{"compound": "m-HfO2", "system": "V_O–Ti_Hf complex, S = 1/2 center of charge -1 and roughly C1 symmetry, on the O site coordinated by 3 Hf at 2.08 Å on average", "method": "PBEsol on HSE06 geometries", "N↑ − N↓ summed over all Hf atoms [electrons]": 0.01, "N↑ − N↓ summed over all O atoms [electrons]": 0.12, "N↑ − N↓ summed over all Ti atoms [electrons]": 0.87}